Simulation summary

Task: estimate the r2SCAN+rVV10 result for V5Cr (P4/mmm).
Answer: density of states within about 0.2 eV of the Fermi level 1.451 states/eV per atom

Q: What does DFT (r2SCAN) give for HfIrGe (P-6m2)?
A: The lattice constant a is 4.329 Å, the lattice constant c is 3.044 Å, the density is 14.91 g/cm³ and the mean distance to the nearest neighbour is 2.641 Å.

Task: estimate the DFT (PBEsol) result for tetragonal Co2Ni2GeTi (P4mm, No. 99).
Answer: density 8.243 g/cm³, mean distance to the nearest neighbour 2.309 Å, lattice constant a 3.484 Å, lattice constant c 5.903 Å and mean distance from the Ti site to its 9 nearest neighbours 2.557 Å

Q: What does DFT (PBEsol) give for orthorhombic ordered CSi0.5Ge1.5 (Imm2, No. 44)?
A: The volume is 15.2 Å³ per atom.